An O atom (of a hydroxyl; neighbours Ga at 1.95 Å (which has 4 O), Zn at 1.98 Å (4 O); H at 1.002 Å; 1.0 Å from the defect) at interstitial H (charge +1; as a hydroxyl; nearest metals Ga at 2.3 Å, Zn at 2.3 Å, Zn at 2.7 Å, Ga at 2.8 Å and In at 3.0 Å) in low-density non-crystalline InGaZnO4 (mass density 5.53 g/cm³) (spectrum broadened by 1 eV, photon energies calibrated using the experimental ZnO peak) was studied in r2SCAN with a full core hole (remark: such values missed their lab check; a learned potential made the glass), where its onset of the O K-edge absorption (where the cross-section reaches 0.25 Mb) equals 533.26 eV, its centroid of the O K-edge absorption (over 528 to 548 eV) equals 539.28 eV, its peak energy of the O K-edge absorption (1st of 2 peaks) equals 537.0 eV and its peak energy of the O K-edge absorption (2nd of 2 peaks) equals 539.4 eV.